Calculations on an Os-on-Zr substitution in m-ZrO<sub>2</sub> (overall spin moment 3 μB when the defect charge is +1, 2 μB when it is 0) with HISS (remark: this method missed its lab check) yield a transition level above valence band (+1/0) of 3.15 eV and a transition level below conduction band (+1/0) of 2.98 eV.

With HSE, we obtain for a vacancy of Si in 4H-SiC in P63mc (on the hexagonal site of Si, net spin 2 μB at charge 0 and 3 μB at charge -1, in a metastable form at charge 0) (remark: may be a broken-symmetry spin state) a transition level above valence band (0/-1) of 1.24 eV and a transition level below conduction band (0/-1) of 1.90 eV.

Calculations on Si_S in free-standing monolayer 1T-HfS<sub>2</sub> with HSE (remark: a shallow level, mostly set by the cell's size; depends on the cell's size; one charge is never the lowest in HSE06 (negative U); such values missed their lab check) yield a transition level above valence band (+2/+1) of 1.57 eV, a transition level below conduction band (+2/+1) of 0.62 eV and a transition level relative to the vacuum level (+2/+1) of -5.49 eV.

Calculations on O at a substitutional site in diamond-cubic Ge in Fd-3m, No. 227 (overall spin moment 1 μB when the defect charge is -1, 0 μB when it is -2) with r²SCAN (remark: it has rearranged away from the named sites; this method missed its lab check) yield a transition level above valence band (-1/-2) of 0.42 eV and a transition level below conduction band (-1/-2) of 0.02 eV.

Calculations on interstitial Si in h-BN in P63/mmc with HSE (remark: a lower state may be missing; the host's gap may be too narrow; this method missed its lab check) yield a transition level above valence band (+2/+1) of 2.41 eV, a transition level below conduction band (+2/+1) of 3.11 eV, a transition level above valence band (+1/0) of 2.67 eV, a transition level below conduction band (+1/0) of 2.84 eV, a transition level above valence band (0/-1) of 3.96 eV and a transition level below conduction band (0/-1) of 1.55 eV.

Calculations on a Rh-on-Hf substitution in monoclinic HfO<sub>2</sub> in P2<sub>1</sub>/c, No. 14 (overall spin moment 2 μB when the defect charge is +1, 1 μB when it is 0) with DD-r2SCAN (remark: the spin is unsure) yield a transition level above valence band (+1/0) of 1.25 eV and a transition level below conduction band (+1/0) of 5.33 eV.

With r²SCAN, we obtain for the divacancy in diamond (C) (charge-state-specific ground-state geometry) (remark: the spin is unsure) a transition level above valence band (-1/-2) of 2.61 eV, a pressure coefficient of the transition level's height above the valence band (-1/-2) of 1 meV/GPa and a pressure coefficient of the transition level's depth below the conduction band (-1/-2) of 4 meV/GPa.

With HSE, we obtain for interstitial O in amorphous In-Ga-O with an In/Ga atomic ratio of 2/1 (at a site where it rests at charge 0 as a peroxide ion, with O bonded to Ga at 2.02 Å, Ga at 2.02 Å, In at 2.30 Å, and O bonded to In at 2.20 Å, In at 2.21 Å) (remark: a learned potential made the glass; not checked against measurements, and a related check on crystals missed; one site in one model) a transition level above valence band (0/-2) of 1.67 eV.

Calculations on a Cl-on-O substitution in YAG (Y<sub>3</sub>Al<sub>5</sub>O<sub>12</sub>) with HSE (remark: a lower state may be missing; a charge may not be stable; the carriers may be the host's own; the host's gap may be too narrow; this method missed its lab check) yield a transition level above valence band (0/-1) of 6.07 eV and a transition level below conduction band (0/-1) of 0.22 eV.

Calculations on Na_W in free-standing monolayer 2H-WSe<sub>2</sub> with HSE (remark: such values missed their lab check) yield a transition level above valence band (-1/-2) of 1.96 eV, a transition level below conduction band (-1/-2) of 0.12 eV and a transition level relative to the vacuum level (-1/-2) of -3.52 eV.

Calculations on Fe on In's site in zinc-blende InP in F-43m with HSE (remark: less sure for a partly filled d or f shell; this method missed its lab check) yield a transition level above valence band (0/-1) of 0.58 eV and a transition level below conduction band (0/-1) of 0.84 eV. When InP (F-43m) is measured, the defect level above the valence band is 0.7 eV (for Fe, single acceptor (0/-)) and the defect level below the conduction band is 0.65 eV (for Fe, deep acceptor).

Calculations on interstitial O in monoclinic Ga<sub>2</sub>O<sub>3</sub> (charge-state-specific ground-state geometry) with DD-r2SCAN (remark: not checked against measurements) yield a transition level above valence band (0/-2) of 3.99 eV, a pressure coefficient of the transition level's height above the valence band (0/-2) of 2 meV/GPa and a pressure coefficient of the transition level's depth below the conduction band (0/-2) of 42 meV/GPa.

Calculations on a H-on-Se substitution in As<sub>2</sub>Se<sub>3</sub> in C2/m, No. 12 (at the 4i position with 3 As nearest neighbours at 2.64 Å on average) with HSE (remark: this method missed its lab check) yield a transition level above valence band (+1/-1) of 0.56 eV and a transition level below conduction band (+1/-1) of 0.46 eV.

Calculations on a pair made of a Fe interstitial and a H interstitial in diamond cubic Si in Fd-3m, No. 227 (total magnetization (μB): 2 for q = +1, 3 for q = 0, metastable minimum for q = 0) with DD-r2SCAN yield a transition level above valence band (+1/0) of 0.78 eV and a transition level below conduction band (+1/0) of 0.37 eV.

Calculations on C_S in free-standing monolayer 2H-MoS<sub>2</sub> with r2SCAN+rVV10+SOC (remark: such values missed their lab check) yield a transition level above valence band (0/-1) of 1.25 eV, a transition level below conduction band (0/-1) of 0.48 eV and a transition level relative to the vacuum level (0/-1) of -4.87 eV.

With dielectric-dependent range-separated hybrid r2SCAN, we obtain for substitutional vanadium at the Mo site with an adjacent H adatom in free-standing monolayer 2H-MoTe<sub>2</sub> (remark: the defect holds the carrier little better than the perfect sheet does; the same atoms are lower as another defect; such values missed their lab check) a transition level above valence band (-1/-2) of 2.14 eV, a transition level below conduction band (-1/-2) of -0.24 eV and a transition level relative to the vacuum level (-1/-2) of -3.26 eV.

Calculations on a F interstitial in wurtzite GaN in P6<sub>3</sub>mc, No. 186 (overall spin moment 0 μB when the defect charge is +1, 1 μB when it is 0) with r²SCAN (remark: one charge is never the lowest (negative U); this method missed its lab check) yield a transition level above valence band (+1/0) of 0.04 eV and a transition level below conduction band (+1/0) of 2.33 eV.

Calculations on a C interstitial in tetragonal BaTiO<sub>3</sub> with HSE (remark: the perfect host is probably unstable at 0 K; a lower state may be missing; the host's gap is unsure; this method missed its lab check) yield a transition level above valence band (+4/+2) of 2.91 eV and a transition level below conduction band (+4/+2) of 0.46 eV.

Calculations on W on Ti's site in Pb2ZrTiO6 in R3m with r2SCAN with HSE06 band edges (remark: spin-orbit coupling matters here, and is left out; less sure for a partly filled d or f shell; a charge may not be stable; the host's gap is unsure) yield a transition level above valence band (+2/+1) of 2.97 eV, a transition level below conduction band (+2/+1) of 0.91 eV, a transition level above valence band (+1/0) of 3.20 eV and a transition level below conduction band (+1/0) of 0.67 eV.

With HSE, we obtain for a Ti-on-Nb substitution in ferroelectric LiNbO<sub>3</sub> in R3c, No. 161 (remark: less sure for a partly filled d or f shell; the host's gap is unsure; this method missed its lab check) a transition level above valence band (+3/+2) of 1.12 eV and a transition level below conduction band (+3/+2) of 4.11 eV.

With DD-RSH-CAM + a hydrogenic model with r2SCAN's band mass, we obtain for a Si-on-Ga substitution in GaAl<sub>7</sub>N<sub>8</sub> in Cm, No. 8 (ordered phase of the alloy) (remark: this method missed its lab check) a transition level above valence band (+1/0) of 5.93 eV and a transition level below conduction band (+1/0) of 0.06 eV.

With DD-r2SCAN, we obtain for a pair made of an As-on-Si substitution and an O vacancy in α-quartz SiO<sub>2</sub> in P3<sub>2</sub>21, No. 154 (total magnetization (μB): 0 for q = +1, 1 for q = 0, metastable minimum for q = 0) a transition level above valence band (+1/0) of 6.79 eV and a transition level below conduction band (+1/0) of 3.79 eV.

Calculations on Rh on Al's site in α-Al2O3 in R-3c with DD-RSH-CAM (remark: less sure for a partly filled d or f shell; the carriers may be the host's own; a charge may not be stable; the host's gap may be too wide) yield a transition level above valence band (+2/+1) of 1.10 eV and a transition level below conduction band (+2/+1) of 8.88 eV.

Calculations on a W-on-Dy substitution in bixbyite Dy<sub>2</sub>O<sub>3</sub> (substitutional site 8a, coordination number 6 with O ligands, mean bond length at the site 2.28 Å) with r2SCAN with HSE06 band edges (remark: spin-orbit coupling matters here, and is left out; less sure for a partly filled d or f shell; a charge may not be stable; the host's gap may be too narrow) yield a transition level above valence band (0/-1) of 5.43 eV and a transition level below conduction band (0/-1) of 0.02 eV.

Calculations on interstitial Ru in CaF2 in Fm-3m with r2SCAN with HSE06 band edges (remark: a lower state may be missing; less sure for a partly filled d or f shell; an unsure finite-size correction; the carriers may be the host's own; a charge may not be stable; the host's gap may be too narrow) yield a transition level above valence band (+4/+3) of 1.19 eV and a transition level below conduction band (+4/+3) of 8.26 eV.

Calculations on Tc on Al's site in wurtzite AlN in P63mc (in its lowest form at each charge) with r²SCAN (remark: not checked against measurements) yield a transition level above valence band (+1/0) of 2.40 eV, a pressure coefficient of the transition level's height above the valence band (+1/0) of 0 meV/GPa and a pressure coefficient of the transition level's depth below the conduction band (+1/0) of 42 meV/GPa.

With HSE, we obtain for an adatom of Au on free-standing monolayer PdSe2 (pentagonal) (remark: such values missed their lab check) a transition level above valence band (+1/0) of 0.49 eV, a transition level below conduction band (+1/0) of 1.73 eV, a transition level relative to the vacuum level (+1/0) of -5.49 eV, a transition level above valence band (0/-1) of 1.28 eV, a transition level below conduction band (0/-1) of 0.93 eV and a transition level relative to the vacuum level (0/-1) of -4.69 eV.

Calculations on a single nickel atom adsorbed on a suspended InSe monolayer with dielectric-dependent range-separated hybrid r2SCAN (remark: the defect holds the carrier little better than the perfect sheet does; such values missed their lab check) yield a transition level above valence band (+2/+1) of -0.06 eV, a transition level below conduction band (+2/+1) of 3.24 eV and a transition level relative to the vacuum level (+2/+1) of -7.01 eV.

Calculations on an adatom of W on free-standing monolayer WS2 (2H) under 2% biaxial compression with dielectric-dependent range-separated hybrid r2SCAN (remark: the same atoms are lower as another defect; such values missed their lab check) yield a transition level above valence band (+1/0) of 1.08 eV, a transition level below conduction band (+1/0) of 2.04 eV, a transition level relative to the vacuum level (+1/0) of -5.27 eV, a transition level above valence band (0/-1) of 2.79 eV, a transition level below conduction band (0/-1) of 0.33 eV and a transition level relative to the vacuum level (0/-1) of -3.57 eV.

Calculations on an O-on-As substitution in zinc-blende GaAs with G0W0 from r2SCAN + r2SCAN relaxation energies (remark: spin-orbit coupling matters here, and is left out; a charge may not be stable; not converged with the cell's size; not checked against measurements) yield a transition level above valence band (+1/0) of 1.05 eV. Experiment gives GaAs (F-43m) a defect level below the conduction band of 0.17 eV (for O, donor).

Calculations on one N atom replacing one O atom in amorphous Ga-Zn oxide (Ga:Zn atomic ratio 5:1) (Ga–O bond distances of 1.83, 1.86 and 1.93 Å at this oxygen site before the defect is introduced) with r²SCAN (remark: a learned potential made the glass; not checked against measurements, and a related check on crystals missed; one site in one model; includes a lasting rearrangement of the glass) yield a transition level above valence band (+1/-1) of 0.93 eV.

Calculations on a Cr interstitial in Ge<sub>4</sub>Se<sub>3</sub>S in P-1, No. 2 (ordered phase of the alloy) with HSE (remark: a lower state may be missing; less sure for a partly filled d or f shell; this method missed its lab check) yield a transition level above valence band (+2/+1) of 0.67 eV and a transition level below conduction band (+2/+1) of 0.79 eV.